We ran PBEsol on xenotime-type scandium phosphate (+1.5% uniaxial strain along [110], other dimensions held) (remark: without LO-TO splitting) and found that its maximum zone-center phonon frequency (no LO-TO splitting) is 1043 1/cm. We ran PBEsol on ordered Hf0.5Ti0.5O2 (C2/m) (+4.5% biaxial strain in the (001) plane) and found that its E(ε) − E(0) is 53.18 meV atom⁻¹ and its mean in-plane normal stress in the tension-positive convention is 13.20 GPa.